First-principles data

reaction SiH$_{3}$Cl* → SiH$_{2}$Cl* + H* on Ni-terminated δ-Ni$_{2}$Si(100) (axes b < a < c) precovered with 2.9 PF$_{3}$ per nm², 1.05 nm² cell
functional: rev-vdW-DF2
Si-H distance in the transition state (breaking bond): 1.98 Å
magnitude of the transition state's imaginary frequency (rigid slab): 216 cm-1
net Bader charge on the adsorbate in the transition state: 0.02 e
zero-point correction to the forward barrier: -0.03 eV

tetragonal Hf$_{0.5}$Zr$_{0.5}$O$_{2}$:Y,W (P42/nmc, 6.25% Y and 3.12% W relative to all cations), stress-free, one quasi-random Zr15Hf14Y2WO64 cell
functional: r2SCAN+rVV10
remark: not checked against measurements
shortest edge of the pseudocubic cell: 5.080 Å
middle edge of the pseudocubic cell: 5.098 Å
longest edge of the pseudocubic cell: 5.185 Å

Si-I, Si interstitial next to substitutional Ge, net spin 0 μB at charge +2 and 1 μB at charge +1
functional: HISS + one-dimensional multiphonon theory with HSE06 coupling
remark: one charge is never the lowest (negative U); the carrier changes its orbital on the way; such values missed their lab check badly, and real capture can be far faster
direct multiphonon capture cross-section at 300 K (hole capture at charge +1): 1.1e-18 cm²

TiO$_{2}$:Sc (rutile, 2 Sc_Ti + 1 V_O in 8 f.u.), lowest arrangement found, (110) film clamped to the lattice of SnO2, space group Cm
functional: DFT (LDA)
remark: not checked against measurements; for one orientation of the dopants; the film keeps a shear from its dopants' order
strain imposed on the film's plane through the basal lattice constant (positive if tensile): 2.80 %
strain imposed on the film's plane through lattice constant c (positive if tensile): 5.59 %

β-Ga$_{2}$O$_{3}$, O-site vacancy next to Li replacing Ga, charge +1, spin 1/2, on the Ga site with 4 O at a mean 1.84 Å and the O site with 3 Ga at a mean 1.91 Å, about C1 symmetry, nucleus: O with 3 Ga at 1.86 to 1.90 Å, 2.9 Å from the atom with the most spin
functional: hybrid DFT (HSE06)
isotropic ¹⁷O hyperfine coupling a: -4.04 MHz
axial ¹⁷O hyperfine coupling b (A∥ = a + 2b): -5.03 MHz
quadrupole coupling eQVzz/h of ¹⁷O: 6.11 MHz
field-gradient asymmetry η: 0.27
net spin on the atom (in its Voronoi cell): 0.025 electrons
net s spin on the atom (in its PAW sphere): 0.001 electrons

Ni (Fm-3m), Nb migration by the vacancy mechanism, path: the lowest for long-range travel, on Ni's site, paired with a vacancy of Ni
functional: RPBE
remark: this method missed its lab check
lowest principal value of the saddle's elastic dipole less the ground state's orientation average (positive if it expands the crystal): -2.0 eV
middle principal value of the saddle's elastic dipole less the ground state's orientation average (positive if it expands the crystal): 1.2 eV
highest principal value of the saddle's elastic dipole less the ground state's orientation average (positive if it expands the crystal): 8.1 eV

first transition state for aqueous cleavage of the Sc-O bond in Sc(OH)$_{2}$(H$_{2}$O)-OSc(OH)$_{2}$(H$_{2}$O), a cluster model of Sc$_{2}$O$_{3}$, by H$_{2}$O$_{2}$ with its O-O bond intact, 3 further explicit waters, etchant at 1 mol/L, a path on which the metal first binds the new group; at this point: Sc-O forms
functional: ωB97M-V/SMD//B3LYP-D4
Sc-O Wiberg bond order (bond to the leaving group): 0.43
intrinsic atomic orbital charge on the central Sc: 1.36 e
Sc-O Wiberg bond order (forming bond): 0.12

the gas-phase protolysis CrO2Cl2 + HI → CrO2ClI + HCl
functional: ωB97X-D3(BJ)
Cr-I distance (new bond in the first product): 2.45 Å
Cr-I Mayer bond order (new bond in the first product): 1.16
Hirshfeld charge on the Cr in the first product: 0.63 e
H-Cl distance (new bond in the second product): 1.28 Å
H-Cl Mayer bond order (new bond in the second product): 0.99

dissociation of adsorbed SiH$_{2}$I$_{2}$ into SiH$_{2}$I* and I* on Si-terminated WSi$_{2}$(112) (tetragonal phase) bearing 4.8 CH$_{3}$ per nm², 1.24 nm² cell
functional: r2SCAN+rVV10//rev-vdW-DF2
remark: the same calculation in rev-vdW-DF2 missed its lab check on clean surfaces' barriers; the barrier may be too high, as the path starts above the reactants' lowest state; the surface itself rearranges; the layer rearranges into a higher form than its reference, and a lower one may exist; it binds differently on the clean surface
energy of the transition state less that on the clean surface, both relative to the gas: 1.50 eV

wurtzite GaN, Zn replacing Ga next to Mn replacing Ga, charge 0, spin 3/2, about Cs symmetry
functional: PBEsol on HSE06 geometries
net spin on all the Ga atoms: 0.14 electrons
net spin on all the Mn atoms: 2.70 electrons
net spin on all the N atoms: 0.16 electrons
net spin on all the Zn atoms: 0.00 electrons

bare Ge(111), with adatoms and rest atoms (2×2), etch step COF2(g) → COF (on 1 Ge) + F (on 1 Ge) (COF2 breaking its C-F bond), 1.66 nm² cell
functional: RPBE//r2SCAN+rVV10
remark: not checked against measurements; other bonds change too
activation barrier (from the adsorbed state): 0.46 eV
transition-state energy (relative to the separated reactants): 0.56 eV
reverse barrier: 1.58 eV
overall barrier (largest rise from any state to a later one): 0.56 eV

hydroxylated α-Al$_{2}$O$_{3}$(0001) with 15.3 bridging OH per nm², reaction O-H* + WCl6 → O-WCl5* + HCl (first ligand exchange), 1.37 nm² cell
functional: RPBE//r2SCAN+rVV10
remark: r2SCAN+rVV10 missed its lab check on barriers; a higher saddle may lie on the way; other bonds change too; the saddle covers only a later part of the step; the saddle covers only part of the step
reverse barrier (from the adsorbed products): 0.71 eV

hexagonal GaS (P6$_{3}$/mmc, hexagonal), β-GaS-type structure, in tension along [0001], other stresses relaxed
functional: rev-vdW-DF2
remark: not checked against measurements
engineering tensile strain at the peak stress: 8.6 %

In-Zn-O in the amorphous phase (In:Zn at. ratio 5:1), In atom (bonded to 4 O at 2.03 to 2.12 Å), defect-free, quenched sample 7
functional: r2SCAN with semicore states
remark: such values missed their lab check, which had only other elements; a learned potential made the glass
quadrupole coupling C_Q of ¹¹⁵In: 347 MHz

the aqueous cleavage of the Hf-O bond of Hf(OH)3-OHf(OH)3 (a cluster model of HfO2) by H3PO4, 1 further explicit water, etchant at 1 mol/L, a path on which the metal first binds the new group
functional: r2SCAN-D4/SMD//B3LYP-D4
remark: this method missed its lab check; the change with temperature is unreliable; the metal has fewer neighbors than in many solids, so may react far more easily than its film; the metal may hold too few waters; ωB97M-V's barriers on metals are below measured ones; forms with a further bridge, which can be much lower, were left out
log10 of the Eyring rate per bond in s⁻¹ (80 °C, 1 mol/L of etchant): 4.6
log10 of the Eyring rate per bond in s⁻¹ (160 °C, 1 mol/L of etchant): 5.8

the gas-phase dissociation SiCpH3⁻ → SiCpH2⁻ + H
functional: ωB97M-V//ωB97X-D3(BJ)
remark: not checked against measurements; the ion is at best metastable
dissociation energy at 0 K: 1.63 eV